First-principles data

VPd7 [I4/mmm]
functional: GGA-PBEsol
remark: without LO-TO splitting
highest-frequency Γ mode without LO–TO splitting: 230 cm^-1